Simulation summary

Calculations on the gallium–oxygen complex (Ga<sub>Si</sub>–O<sub>C</sub>) in 4H-silicon carbide (most stable geometry for each charge state) with HSE06 (remark: not checked against measurements) yield a relaxation volume (charge 0) of 5.0 Å³, a slope of the formation energy with tensile biaxial strain in the (001) plane (charge 0) of -150 meV/%, a slope of the formation energy with tensile strain under uniaxial stress along [100] (charge 0, minimum over orientations) of -102 meV/% and a slope of the formation energy with tensile strain under uniaxial stress along [100] (charge 0, maximum over orientations) of -24 meV/%.